DFT results

PBEsol+D3(BJ) predicts that Li2CdCl2Br2 in Cmmm has a frequency of the lowest Γ-point optical mode (negative values denote imaginary frequencies) of 78.15 cm-1.
vdW-DF2 gives NaHSe in I4mm, no. 107 a conduction-band effective mass of 0.29 m₀.
DFT (PBEsol) predicts that Y₆P₃TeS₂ in C2/m, no. 12 (+2.25% shear strain between [100] and [010]) (remark: without LO-TO splitting) has a top zone-centre optical mode of 351 cm-1.
DFT (r2SCAN) gives AlB₂N₃ in Imm2, no. 44 (at 20 GPa) a unit-cell parameter a of 2.665 Å, a b-axis length of 8.030 Å, a lattice parameter c of 3.842 Å, a density ρ of 3.660 g/cm^3, a mean nearest-neighbour distance of 1.588 Å and a minimum first-shell coordination distance d_min of B of 1.544 Å.
PET-OMAD-S (machine-learned potential) gives ordered Sn₀.₁Si₀.₉ in Imm2, no. 44 a K0 of 81 GPa.
HSEsol+SOC predicts that Y2TaNbO8 in P2 has a conduction-band effective mass of 2.42 m₀.
DFT (r2SCAN) gives NiPdF₆ in R3̄, no. 148 an average volume per atom of 12 A^3/atom.
hybrid DFT (HSE06) gives Hf4AlPC2 in P-6m2 a calculated VBM–CBM gap of 0.0 eV.
optB88-vdW gives CoCa₂O₃ in P3̄m1, no. 164 (remark: doubtful: it includes the strain energy of another functional's geometry) a formation energy from the elements of -2.5 eV per atom.
In experiments on GaCuS2 (I-42d), the bulk modulus is 96 GPa (chalcopyrite). PET-OMAD-S (machine-learned potential) predicts that chalcopyrite GaCuS₂ in I4̄2d, no. 122 has a K0 of 83 GPa.
DFT (r2SCAN) predicts that Bi₂CaSO₃ in Cm, no. 8 has an average volume per atom of 21 A^3/atom.
hybrid DFT (HSE06) gives Al₂ZnCu₄Sc in P4/mmm, no. 123 a formation energy from the elements of -0.3 eV per atom.
SevenNet-0 (machine-learned potential) gives BiLi₂SbTe₄ in P2/m, no. 10 a K0 of 32 GPa.
hybrid DFT (HSE06) gives GeSn₂SiO₈ in Cmm2, no. 35 a calculated VBM–CBM gap of 3.4 eV.
hybrid DFT (HSE06) predicts that SrCaLi2HfSe5 in Cm has a formation energy from the elements of -1.7 eV per atom.
DFT (PBEsol) gives LaCuO3 in R-3c a density of states within about 0.2 eV of the Fermi energy of 0.264 states/eV per atom.